First-principles data

- gaseous TiCl3(NC4H8), name: trichloro(pyrrolidino)titanium: r²SCAN-D4//ωB97X-D3(BJ) (remark: not checked against measurements; the ion is at best metastable) adiabatic ionization energy (AIE) 8.20 eV
- gaseous HOCH: ωB97M-V//ωB97X-D3(BJ) (remark: not checked against measurements) adiabatic ionization energy (AIE) 8.86 eV
- gaseous C5H7O (SMILES O=C1[CH]CCC1): ωB97M-V//ωB97X-D3(BJ) (remark: not checked against measurements) adiabatic ionization energy (AIE) including structural rearrangement of the cation 7.48 eV
- gaseous InCl(OPh), name: chloro(phenoxo)indium: ωB97M-V//ωB97X-D3(BJ) (remark: not checked against measurements) adiabatic ionization energy (AIE) including structural rearrangement of the cation 7.43 eV